First-principles data

reaction Ta(CH3O)5(g) + 2 SiH3CH3(g) → TaSi2(s) + 5 CO(g) + 19/2 H2(g) + 2 CH4(g) by optB88-vdW//rev-vdW-DF2 (remark: this method missed its lab check, putting depositions too far uphill) → electronic reaction energy 9.81 eV, reaction free energy with each gas at 1 bar (200 °C) -0.04 eV, reaction free energy with each gas at 1 bar (300 °C) -1.71 eV, reaction free energy with each gas at 1 bar (400 °C) -3.39 eV
the reaction MoO2I2(g) + 3 BH3(g) → Mo(s) + BHI2(g) + 2 BH2OH(g) + H2(g) by RPBE//rev-vdW-DF2 (remark: this method missed its lab check, putting depositions too far uphill) → electronic reaction energy -2.94 eV, reaction free energy with each gas at 1 bar (200 °C) -2.67 eV, reaction free energy with each gas at 1 bar (300 °C) -2.65 eV, reaction free energy with each gas at 1 bar (400 °C) -2.63 eV
deposition of Rh(s) from RhF₆(g) and 3/2 N₂H₄(g), releasing 3/2 N₂(g) and 6 HF(g) by r²SCAN+rVV10//rev-vdW-DF2 (remark: this method missed its lab check, putting depositions too far uphill) → electronic reaction energy -7.39 eV, reaction free energy with each gas at 1 bar (200 °C) -11.10 eV, reaction free energy with each gas at 1 bar (300 °C) -11.79 eV, reaction free energy with each gas at 1 bar (400 °C) -12.50 eV
reaction MoOCl4(g) + 11/4 SiH3CH3(g) → MoSi2(s) + 3/4 SiCl4(g) + CO(g) + 17/4 H2(g) + 7/4 CH4(g) + HCl(g) by RPBE//rev-vdW-DF2 (remark: this method missed its lab check, putting depositions too far uphill) → electronic reaction energy -0.95 eV, reaction free energy with each gas at 1 bar (200 °C) -3.84 eV, reaction free energy with each gas at 1 bar (300 °C) -4.37 eV, reaction free energy with each gas at 1 bar (400 °C) -4.91 eV
reaction 5 MoO2Br2(g) + 8 SiCl4(g) + 21 H2(g) → Mo5Si3(s) + 5 SiBr2Cl2(g) + 22 HCl(g) + 10 H2O(g) by RPBE//rev-vdW-DF2 (remark: this method missed its lab check, putting depositions too far uphill) → electronic reaction energy 9.89 eV, reaction free energy with each gas at 1 bar (200 °C) 8.21 eV, reaction free energy with each gas at 1 bar (300 °C) 7.47 eV, reaction free energy with each gas at 1 bar (400 °C) 6.76 eV
reaction of gaseous Ni(PF₃)₄ with 2 SiH₂Cl₂(g) to give solid NiSi₂, 4 PF₃(g) and 4 HCl(g) by rev-vdW-DF2 (remark: this method missed its lab check, putting depositions too far uphill) → electronic reaction energy 3.65 eV, reaction free energy with each gas at 1 bar (200 °C) -0.02 eV, reaction free energy with each gas at 1 bar (300 °C) -0.71 eV, reaction free energy with each gas at 1 bar (400 °C) -1.40 eV
the reaction Ru(CH3)Cp(CO)2(g) + 7 O2(g) → Ru(s) + 8 CO2(g) + 4 H2(g) by RPBE//rev-vdW-DF2 (remark: this method missed its lab check, putting depositions too far uphill) → electronic reaction energy -28.14 eV, reaction free energy with each gas at 1 bar (200 °C) -30.54 eV, reaction free energy with each gas at 1 bar (300 °C) -30.94 eV, reaction free energy with each gas at 1 bar (400 °C) -31.35 eV
reaction 5 Al(CH3CH(CH2)CH3)3(g) + 2 Ni(CH2CHCH2)2(g) → Ni2Al3(s) + 2 Al(CH3CH(CH2)CH3)2(CH2CHCH2)(g) + 11 CH3C(CH2)CH3(g) + 2 CH3CCH(g) + 13/2 H2(g) by rev-vdW-DF2 (remark: this method missed its lab check, putting depositions too far uphill) → electronic reaction energy 6.09 eV, reaction free energy with each gas at 1 bar (200 °C) -5.93 eV, reaction free energy with each gas at 1 bar (300 °C) -8.06 eV, reaction free energy with each gas at 1 bar (400 °C) -10.20 eV
reaction 1/2 IrAl(s) + Al(CH3CH(CH2)CH3)3(g) → 1/2 IrAl3(s) + 21/4 C(s) + 27/4 CH4(g) by r²SCAN+rVV10//rev-vdW-DF2 (remark: this method missed its lab check, putting depositions too far uphill) → electronic reaction energy -3.10 eV, reaction free energy with each gas at 1 bar (200 °C) -6.99 eV, reaction free energy with each gas at 1 bar (300 °C) -7.70 eV, reaction free energy with each gas at 1 bar (400 °C) -8.40 eV
the reaction 3/2 Al(CH3CH(CH2)CH3)3(g) + CoCp2(g) → CoAl(s) + 1/2 AlCp(g) + 3/2 CpH(g) + 3/2 CH3CH(CH3)CH3(g) + 3 CH3C(CH2)CH3(g) by RPBE//rev-vdW-DF2 (remark: this method missed its lab check, putting depositions too far uphill) → electronic reaction energy -1.23 eV, reaction free energy with each gas at 1 bar (200 °C) -4.29 eV, reaction free energy with each gas at 1 bar (300 °C) -4.89 eV, reaction free energy with each gas at 1 bar (400 °C) -5.47 eV
reaction Ir(EtCp)(chd)(g) + 13 NH3(g) → Ir(s) + 13 HCN(g) + 43/2 H2(g), chd: 1,3-cyclohexadiene by rev-vdW-DF2 (remark: this method missed its lab check, putting depositions too far uphill) → electronic reaction energy 27.55 eV, reaction free energy with each gas at 1 bar (200 °C) 9.31 eV, reaction free energy with each gas at 1 bar (300 °C) 6.55 eV, reaction free energy with each gas at 1 bar (400 °C) 3.73 eV
reaction 2 RuCl4(g) + 17/3 SiH3N(CH3)2(g) → Ru2Si3(s) + 8/3 SiHCl3(g) + 17/3 CH3NCH2(g) + 10 H2(g) by RPBE//rev-vdW-DF2 (remark: this method missed its lab check, putting depositions too far uphill) → electronic reaction energy -5.41 eV, reaction free energy with each gas at 1 bar (200 °C) -12.58 eV, reaction free energy with each gas at 1 bar (300 °C) -13.81 eV, reaction free energy with each gas at 1 bar (400 °C) -15.07 eV
reaction NiCp2(g) + 1/3 Si3H8(g) → NiSi(s) + 2 CpH(g) + 1/3 H2(g) by r²SCAN+rVV10//rev-vdW-DF2 (remark: this method missed its lab check, putting depositions too far uphill) → electronic reaction energy -1.75 eV, reaction free energy with each gas at 1 bar (200 °C) -2.21 eV, reaction free energy with each gas at 1 bar (300 °C) -2.32 eV, reaction free energy with each gas at 1 bar (400 °C) -2.43 eV
reaction 1/2 IrSi(s) + Ir(CH2CHCH2)3(g) → 1/2 Ir3Si(s) + 21/4 C(s) + 15/4 CH4(g) by r²SCAN+rVV10//rev-vdW-DF2 (remark: this method missed its lab check, putting depositions too far uphill) → electronic reaction energy -5.81 eV, reaction free energy with each gas at 1 bar (200 °C) -7.53 eV, reaction free energy with each gas at 1 bar (300 °C) -7.85 eV, reaction free energy with each gas at 1 bar (400 °C) -8.16 eV
reaction 3 IrCp(CO)2(g) + 5/2 Si2H6(g) → Ir3Si5(s) + 3 CpH(g) + 6 CO(g) + 6 H2(g) by r²SCAN+rVV10//rev-vdW-DF2 (remark: this method missed its lab check, putting depositions too far uphill) → electronic reaction energy -2.62 eV, reaction free energy with each gas at 1 bar (200 °C) -8.38 eV, reaction free energy with each gas at 1 bar (300 °C) -9.50 eV, reaction free energy with each gas at 1 bar (400 °C) -10.60 eV
reaction Rh(acac)(CO)2(g) + 1/2 [Al(N(CH3)2)3]2(g) → RhAl(s) + CH3CCC(CH3)O(g) + 1/2 HN(CH3)2(g) + 5/2 CH3NCH2(g) + 2 CO(g) + 1/2 H2(g) + H2O(g), acac: acetylacetonate by optB88-vdW//rev-vdW-DF2 (remark: this method missed its lab check, putting depositions too far uphill) → electronic reaction energy 6.05 eV, reaction free energy with each gas at 1 bar (200 °C) 0.81 eV, reaction free energy with each gas at 1 bar (300 °C) -0.16 eV, reaction free energy with each gas at 1 bar (400 °C) -1.14 eV
reaction 3 MoO2Br2(g) + 10 SiCl4(g) + 20 H2(g) → Mo3Si(s) + 3 SiBr2(g) + 6 SiO(g) + 40 HCl(g) by rev-vdW-DF2 (remark: this method missed its lab check, putting depositions too far uphill) → electronic reaction energy 39.20 eV, reaction free energy with each gas at 1 bar (200 °C) 26.16 eV, reaction free energy with each gas at 1 bar (300 °C) 23.49 eV, reaction free energy with each gas at 1 bar (400 °C) 20.86 eV
reaction 74/7 Ni2Si(s) + Ni(CO)4(g) → 5/7 Ni31Si12(s) + 2 SiO2(s) + 4 C(s) by RPBE//rev-vdW-DF2 (remark: this method missed its lab check, putting depositions too far uphill) → electronic reaction energy -7.11 eV, reaction free energy with each gas at 1 bar (200 °C) -5.35 eV, reaction free energy with each gas at 1 bar (300 °C) -5.01 eV, reaction free energy with each gas at 1 bar (400 °C) -4.67 eV
reaction 3 Rh(CH2CHCH2)3(g) + 4 SiH4(g) → Rh3Si4(s) + 9 CH3CHCH2(g) + 7/2 H2(g) by r²SCAN+rVV10//rev-vdW-DF2 (remark: this method missed its lab check, putting depositions too far uphill) → electronic reaction energy -11.85 eV, reaction free energy with each gas at 1 bar (200 °C) -15.82 eV, reaction free energy with each gas at 1 bar (300 °C) -16.73 eV, reaction free energy with each gas at 1 bar (400 °C) -17.63 eV
the reaction NbBr5(g) + 9/2 SiH3CH3(g) → NbSi2(s) + 5/2 SiBr2(g) + 27/4 H2(g) + 9/2 CH3(g) by RPBE//rev-vdW-DF2 (remark: this method missed its lab check, putting depositions too far uphill) → electronic reaction energy 10.71 eV, reaction free energy with each gas at 1 bar (200 °C) 4.74 eV, reaction free energy with each gas at 1 bar (300 °C) 3.67 eV, reaction free energy with each gas at 1 bar (400 °C) 2.59 eV
reaction Ni(iPr-dad)2(g) + Al(C2H5)3(g) → NiAl(s) + 4 CH3CCH(g) + 3 C2H4(g) + 4 HCN(g) + 15/2 H2(g), iPr-dad: 1,4-diisopropyl-1,4-diazabutadiene by rev-vdW-DF2 (remark: this method missed its lab check, putting depositions too far uphill) → electronic reaction energy 17.77 eV, reaction free energy with each gas at 1 bar (200 °C) 3.57 eV, reaction free energy with each gas at 1 bar (300 °C) 1.12 eV, reaction free energy with each gas at 1 bar (400 °C) -1.34 eV
reaction 23 TiAl(s) + AlH3(N(CH3)3)(g) → 12 TiAl2(s) + Ti2N(s) + 6 TiH2(s) + 3 TiC(s) by RPBE//rev-vdW-DF2 (remark: this method missed its lab check, putting depositions too far uphill) → electronic reaction energy -11.06 eV, reaction free energy with each gas at 1 bar (200 °C) -9.85 eV, reaction free energy with each gas at 1 bar (300 °C) -9.45 eV, reaction free energy with each gas at 1 bar (400 °C) -9.08 eV
reaction Pt(acac)2(g) + 3 SiH2I2(g) → PtSi(s) + 2 CH3C(O)CHCCH2(g) + 2 SiI2(g) + H2(g) + 2 H2O(g) + 2 HI(g), acac: acetylacetonate by optB88-vdW//rev-vdW-DF2 (remark: this method missed its lab check, putting depositions too far uphill) → electronic reaction energy 4.88 eV, reaction free energy with each gas at 1 bar (200 °C) 0.72 eV, reaction free energy with each gas at 1 bar (300 °C) -0.08 eV, reaction free energy with each gas at 1 bar (400 °C) -0.88 eV
reaction Ru(acac)3(g) + 4 SiH2I2(g) → RuSi(s) + SiI4(g) + 3 CH3CHO(g) + 2 CH3CCH(g) + 2 SiI2(g) + 3 CO(g) + 9/2 H2(g), acac: acetylacetonate by rev-vdW-DF2 (remark: this method missed its lab check, putting depositions too far uphill) → electronic reaction energy 9.61 eV, reaction free energy with each gas at 1 bar (200 °C) 1.04 eV, reaction free energy with each gas at 1 bar (300 °C) -0.55 eV, reaction free energy with each gas at 1 bar (400 °C) -2.13 eV
the reaction 3 Al(CH3CH(CH2)CH3)3(g) + Ir(CH2CHCH2)(CO)3(g) → IrAl3(s) + 9 CH3C(CH2)CH3(g) + 3/2 C2H2(g) + 3 CO(g) + 11/2 H2(g) by optB88-vdW//rev-vdW-DF2 (remark: this method missed its lab check, putting depositions too far uphill) → electronic reaction energy 9.10 eV, reaction free energy with each gas at 1 bar (200 °C) -2.99 eV, reaction free energy with each gas at 1 bar (300 °C) -5.14 eV, reaction free energy with each gas at 1 bar (400 °C) -7.29 eV
reaction TiF₄(g) + 4/3 Si₃H₈(g) → TiSi₂(s) + 2 SiF₂(g) + 16/3 H₂(g), per TiF₄ consumed by r²SCAN+rVV10//rev-vdW-DF2 (remark: this method missed its lab check, putting depositions too far uphill) → electronic reaction energy 1.95 eV, reaction free energy with each gas at 1 bar (200 °C) -0.96 eV, reaction free energy with each gas at 1 bar (300 °C) -1.51 eV, reaction free energy with each gas at 1 bar (400 °C) -2.05 eV
the reaction Ti(N(CH3)2)4(g) + Al(CH3)3(g) → TiAl(s) + 4 HCN(g) + 1/2 H2(g) + 7 CH4(g) by RPBE//rev-vdW-DF2 (remark: this method missed its lab check, putting depositions too far uphill) → electronic reaction energy 2.17 eV, reaction free energy with each gas at 1 bar (200 °C) -4.59 eV, reaction free energy with each gas at 1 bar (300 °C) -5.84 eV, reaction free energy with each gas at 1 bar (400 °C) -7.08 eV
reaction Sc(N(CH3)2)3(g) + 3/2 [AlI3]2(g) + 3 H2(g) → Al3Sc(s) + 3 HCN(g) + 3 CH4(g) + 9 HI(g) by optB88-vdW//rev-vdW-DF2 (remark: this method missed its lab check, putting depositions too far uphill) → electronic reaction energy 13.22 eV, reaction free energy with each gas at 1 bar (200 °C) 5.79 eV, reaction free energy with each gas at 1 bar (300 °C) 4.45 eV, reaction free energy with each gas at 1 bar (400 °C) 3.13 eV
the reaction 4/3 RuAl(s) + Al(CH3)2Cl(g) → 2/3 Ru2Al3(s) + 1/3 AlCl3(s) + 1/2 C(s) + 3/2 CH4(g) by rev-vdW-DF2 (remark: this method missed its lab check, putting depositions too far uphill) → electronic reaction energy -1.63 eV, reaction free energy with each gas at 1 bar (200 °C) -1.45 eV, reaction free energy with each gas at 1 bar (300 °C) -1.41 eV, reaction free energy with each gas at 1 bar (400 °C) -1.38 eV